Calculated properties

crystal, symmetry, theory, elastic shear modulus [GPa], Young modulus [GPa], observed
O3-NaTiO2, -, LDA, 97, 240, -
ordered SbTe0.5Se1.5, "P2_1/m, No. 11", r2SCAN+rVV10, 16, 39, -
Bi3GaMo2O12, "P-4, No. 81", r²SCAN, 33, 84, -
ordered Ge0.75Si0.25O2, "P3_121, No. 152", r²SCAN, 31, 75, -
Pb7SnTe8, "P-1, No. 2", r2SCAN+rVV10, 28, 69, -
SrY3Si4, "Imm2, No. 44", r2SCAN+rVV10, 58, 139, -
AlN, Pm-3n, r²SCAN, 81, 210, "AlN (P63mc): shear modulus = 130 GPa; AlN (hexagonal, P63mc): Young's modulus = 330 GPa"
Sc3GeSi4, "P-6, No. 174", PBEsol, 74, 180, -
KTi3C2O2, R-3m, r²SCAN, 125, 305, -
SiC, P-3m1, r2SCAN+rVV10, 196, 456, "SiC (hexagonal (α)): shear modulus = 192 GPa (ceramic, 293 K, high purity, hot-pressed powder); SiC (phase not stated, 4-layer polytype): Young's modulus = 428 GPa (ceramic, 298 K, densified with 1.65 wt% Al at 2200 C, mixed 4H/6H/15R polytypes)"
Pd5Pb, "P6/mmm, No. 191", r²SCAN, 37, 101, -
YPd6O8, "Fm-3m, No. 225", r²SCAN, 34, 94, -
Cu2NiIn, "Pmmn, No. 59", r²SCAN, 45, 122, -
NaMoO3, "Pnma, No. 62", r²SCAN, 96, 234, -
K3B9C19N4, R3m, r²SCAN, 66, 164, -
BaZr2As, "Cmcm, No. 63", r²SCAN, 13, 33, -